Simulation summary

Compound & Symmetry & Functional & Electron effective mass [m₀] \\
\hline
Li2PrTbO2Se2 & P4mm & r²SCAN & 0.95 \\